Calculated properties

Task: estimate the optB86b-vdW result for PbIF (P4/nmm).
Answer: vacuum level difference across the freestanding monolayer 0.00 eV

Q: What does r2SCAN+D4 give for 2H-WSe₂ (P6₃/mmc)?
A: The vacuum level difference across the freestanding monolayer is 0.00 eV.

Q: What does r2SCAN+D4 give for orthorhombic GeS?
A: The vacuum level difference across the freestanding monolayer is 0.00 eV.

Task: estimate the r2SCAN+D4 result for 1T-PtSe2 (P-3m1).
Answer: vacuum level difference across the freestanding monolayer 0.00 eV

Q: What does r2SCAN+rVV10 give for Pb₂Sb₂Te₅ (P3̄m1)?
A: The vacuum level difference across the freestanding monolayer is 0.00 eV.

Q: What does r2SCAN+rVV10 give for α-PbO (P4/nmm)?
A: The vacuum level difference across the freestanding monolayer is 0.00 eV.

Q: What does r2SCAN+D4 give for La2GeI2 (R-3m)?
A: The vacuum level difference across the freestanding monolayer is 0.00 eV.

Task: estimate the r2SCAN+D4 result for Lu(OH)2Br (P21/m).
Answer: vacuum level difference across the freestanding monolayer 0.00 eV